Computed values

r2SCAN meta-GGA run on A15 Nb3Pt (space group Pm-3n), ruthenium incorporated on the platinum sublattice, 25% Ru doping finished: near-Fermi-level density of states (DOS, window half-width ≈ 0.4 eV) = 0.908 states/eV per atom